Formula  Symmetry  Case  Functional  Remark  Result
W2CoPt  I4/mmm  neutral vacant Co site, 36-atom supercell  GGA-PBEsol  -  density of states within about 0.4 eV of the Fermi energy 0.723 states/eV per atom
ZrCoSi  Pnma  (010)-oriented surface, 7.6 Å slab  HSE06 hybrid DFT  doubtful: it includes the strain energy of another functional's geometry  E_surf 2.67 J m-2
ScCo  Pm-3m  -  r2SCAN+rVV10  -  net spin moment 0.10 μB/atom
MgCdZn6O8  Pm  S substituting for O (site 5 of 8), 1 in 16  DFT-LDA  doubtful: it includes the strain energy of another functional's geometry  substitution energy E_sub 1.93 eV
ZrMo2ReS8  Pmm2  In incorporated on the Mo sublattice (site 2 of 2), sublattice concentration 1/4  r2SCAN meta-GGA  -  density of states within about 0.4 eV of the Fermi energy 0.397 states/eV per atom
HfIrIn  P-62m  -  r2SCAN meta-GGA  -  density of states within about 0.2 eV of the Fermi energy 0.314 states/eV per atom
Ta3WO6  R3  Ti incorporated on the Ta sublattice (site 3 of 3), sublattice concentration 1/12  r2SCAN+D3(BJ)  -  substitution energy E_sub -2.51 eV
Ag4CdGe2S7  Cc  Ca incorporated on the Ag sublattice (site 4 of 4), sublattice concentration 1/8  HSE06 hybrid DFT  doubtful: a missing or small moment may come from starting with too little spin, or none  calculated largest gap near EF 1.459 eV; calculated HOMO-LUMO energy gap ΔEHL 0.000 eV